DD-PBE0 on HSE06 geometries run on beta-Si3N4 (space group P63/m), interstitial Si, charge +3, spin 1/2, about Cs symmetry finished: sum of N atomic spin populations = 0.42 electrons, sum of Si atomic spin populations = 0.58 electrons
DD-PBE0 on HSE06 geometries run on alpha-quartz SiO2 (space group P3221), interstitial N, charge 0, spin 1/2, about C1 symmetry finished: sum of N atomic spin populations = 0.35 electrons, sum of O atomic spin populations = 0.64 electrons, sum of Si atomic spin populations = 0.02 electrons
r2SCAN on HSE06 geometries run on orthorhombic N2 O1 Si2 (space group Cmc2_1, No. 36), Ti on the Si site, charge -1, spin 1/2, about C1 symmetry finished: sum of N atomic spin populations = 0.07 electrons, sum of O atomic spin populations = 0.02 electrons, sum of Si atomic spin populations = 0.05 electrons, sum of Ti atomic spin populations = 0.86 electrons